[HSE] elemental silicon-I, Zr interstitial defect (Zr(i)), charge +2, spin 1, about C3v symmetry, nucleus: Si with 4 Si at 2.35 to 2.36 Å, 4.54 Å from the atom with the most spin, mean of 6 alike: net spin on the atom (in its Voronoi cell) = 0.008 electrons, net s spin on the atom (in its PAW sphere) = 0.002 electrons, net d spin on the atom (in its PAW sphere) = 0.001 electrons